Simulation summary

| Formula | Space group | Functional | Result |
|---|---|---|---|
| La3Pd2Pt | Cmmm | r2SCAN | average partial charge on lanthanum by Bader partitioning 1.43 e; average partial charge on palladium by Bader partitioning -1.31 e; average partial charge on platinum by Bader partitioning -1.68 e |
| YCoSi2 | Cmcm | r2SCAN | average partial charge on yttrium by Bader partitioning 1.70 e; average partial charge on cobalt by Bader partitioning -1.04 e; average partial charge on silicon by Bader partitioning -0.33 e |
| RbLiPbF6 (rubidium lithium lead fluoride) | P-31c, No. 163 | r2SCAN | average partial charge on rubidium by Bader partitioning 0.94 e; average partial charge on lithium by Bader partitioning 0.92 e; average partial charge on lead by Bader partitioning 2.48 e; average partial charge on fluorine by Bader partitioning -0.72 e |
| SrAu4Bi | F-43m | r2SCAN | average partial charge on strontium by Bader partitioning 1.44 e; average partial charge on gold by Bader partitioning -0.39 e; average partial charge on bismuth by Bader partitioning 0.10 e |
| TaGaAl2 | I4/mmm | r2SCAN | average partial charge on tantalum by Bader partitioning -0.39 e; average partial charge on gallium by Bader partitioning -0.65 e; average partial charge on aluminum by Bader partitioning 0.52 e |
| CaSiO3 | P2_1/c, No. 14 | r2SCAN | average partial charge on calcium by Bader partitioning 1.64 e; average partial charge on silicon by Bader partitioning 3.31 e; average partial charge on oxygen by Bader partitioning -1.65 e |
| Ba-Au-In compound Ba2AuIn2 | C2/m, No. 12 | r2SCAN | average partial charge on barium by Bader partitioning 1.19 e; average partial charge on gold by Bader partitioning -1.25 e; average partial charge on indium by Bader partitioning -0.56 e |
| Rb8Pt3O8 (rubidium platinum oxide) | C2/m, No. 12 | r2SCAN+rVV10 | average partial charge on rubidium by Bader partitioning 0.83 e; average partial charge on platinum by Bader partitioning 0.61 e; average partial charge on oxygen by Bader partitioning -1.06 e |
| Bi2RuO6 (bismuth ruthenium oxide) | C2/m, No. 12 | r2SCAN | average partial charge on bismuth by Bader partitioning 2.04 e; average partial charge on ruthenium by Bader partitioning 2.23 e; average partial charge on oxygen by Bader partitioning -1.05 e |
| Ru-Rh-Pt compound Ru2Rh3Pt3 | Immm, No. 71 | r2SCAN | average partial charge on ruthenium by Bader partitioning 0.30 e; average partial charge on rhodium by Bader partitioning 0.10 e; average partial charge on platinum by Bader partitioning -0.30 e |
| VNiB2 | Pnma | r2SCAN | average partial charge on vanadium by Bader partitioning 1.35 e; average partial charge on nickel by Bader partitioning -0.18 e; average partial charge on boron by Bader partitioning -0.59 e |
| ordered LiGa0.5Al0.5Te2 | I-4, No. 82 | r2SCAN+rVV10 | average partial charge on lithium by Bader partitioning 0.87 e; average partial charge on gallium by Bader partitioning 0.75 e; average partial charge on aluminum by Bader partitioning 2.02 e; average partial charge on tellurium by Bader partitioning -1.13 e |
| TlBaNbSe4 (thallium barium niobium selenide) | P2_1/m, No. 11 | r2SCAN+rVV10 | average partial charge on thallium by Bader partitioning 0.63 e; average partial charge on barium by Bader partitioning 1.47 e; average partial charge on niobium by Bader partitioning 1.66 e; average partial charge on selenium by Bader partitioning -0.94 e |
| Mg2PSe | Cmmm, No. 65 | r2SCAN | average partial charge on magnesium by Bader partitioning 1.64 e; average partial charge on phosphorus by Bader partitioning -1.59 e; average partial charge on selenium by Bader partitioning -1.70 e |
| C6H9ClN2 | P-1 | r2SCAN+rVV10 | average partial charge on carbon by Bader partitioning 0.22 e; average partial charge on hydrogen by Bader partitioning 0.07 e; average partial charge on nitrogen by Bader partitioning -0.81 e; average partial charge on chlorine by Bader partitioning -0.32 e |
| La2CdRhO6 | P21/c | r2SCAN | average partial charge on lanthanum by Bader partitioning 2.16 e; average partial charge on cadmium by Bader partitioning 1.29 e; average partial charge on rhodium by Bader partitioning 1.59 e; average partial charge on oxygen by Bader partitioning -1.20 e |
| Ca-Mg-Zn compound Ca3Mg3Zn | P2_1/m, No. 11 | r2SCAN | average partial charge on calcium by Bader partitioning 1.21 e; average partial charge on magnesium by Bader partitioning -0.41 e; average partial charge on zinc by Bader partitioning -2.41 e |
| La3AgAl2 | P4/mmm | r2SCAN | average partial charge on lanthanum by Bader partitioning 1.12 e; average partial charge on silver by Bader partitioning -1.07 e; average partial charge on aluminum by Bader partitioning -1.15 e |
| ScAu2Al4 | Pnma | r2SCAN | average partial charge on scandium by Bader partitioning 1.49 e; average partial charge on gold by Bader partitioning -3.69 e; average partial charge on aluminum by Bader partitioning 1.47 e |
| Ce4RhBr5 (cerium rhodium bromide) | C2/m, No. 12 | r2SCAN+U | average partial charge on cerium by Bader partitioning 1.44 e; average partial charge on rhodium by Bader partitioning -1.96 e; average partial charge on bromine by Bader partitioning -0.76 e |
| Ce2UNpN4 (cerium uranium neptunium nitride) | P2/m, No. 10 | r2SCAN | average partial charge on cerium by Bader partitioning 1.53 e; average partial charge on uranium by Bader partitioning 2.05 e; average partial charge on neptunium by Bader partitioning 1.83 e; average partial charge on nitrogen by Bader partitioning -1.74 e |
| Ti2IrZn5 | Pbam | r2SCAN | average partial charge on titanium by Bader partitioning 1.36 e; average partial charge on iridium by Bader partitioning -1.57 e; average partial charge on zinc by Bader partitioning -0.23 e |
| Zr-Pt-Zn compound ZrPtZn | Pnma, No. 62 | r2SCAN | average partial charge on zirconium by Bader partitioning 1.72 e; average partial charge on platinum by Bader partitioning -1.84 e; average partial charge on zinc by Bader partitioning 0.12 e |
| Fe4O3F5 | Cm | r2SCAN+U | average partial charge on iron by Bader partitioning 1.90 e; average partial charge on oxygen by Bader partitioning -1.22 e; average partial charge on fluorine by Bader partitioning -0.79 e |